First-principles data

r2SCAN+rVV10 with independent particles and HSE06's gap predicts that CsScP2Se6 (P312) has an Abbe's number of 8.7.
rev-vdW-DF2 predicts that InGeSe3 (P-31m) has a total magnetic moment per atom of 0.00 μ_B/atom.